Computed values

* Cr2Ni9Pd [P4/mmm, tetragonal]: r²SCAN N_3d(E_F) of Cr in states/(eV·Cr atom) 1.06, N_3d(E_F) of Ni in states/(eV·Ni atom) 0.96, N_4d(E_F) of Pd in states/(eV·Pd atom) 0.48
* Sr2Ir3CuGe4 [P-4m2]: r²SCAN N_4d(E_F) of Sr in states/(eV·Sr atom) 0.46, N_5d(E_F) of Ir in states/(eV·Ir atom) 0.64, N_3d(E_F) of Cu in states/(eV·Cu atom) 0.13, N_4s(E_F) of Ge in states/(eV·Ge atom) 0.046, N_4p(E_F) of Ge in states/(eV·Ge atom) 0.44
* Cr2P3 [C2/m, monoclinic]: r²SCAN N_3d(E_F) of Cr in states/(eV·Cr atom) 0.24, N_3p(E_F) of P in states/(eV·P atom) 0.12
* LaPd2Al3 [P6/mmm]: r²SCAN N_5d(E_F) of La in states/(eV·La atom) 0.63, N_4f(E_F) of La in states/(eV·La atom) 0.077, N_4d(E_F) of Pd in states/(eV·Pd atom) 0.19, N_3p(E_F) of Al in states/(eV·Al atom) 0.40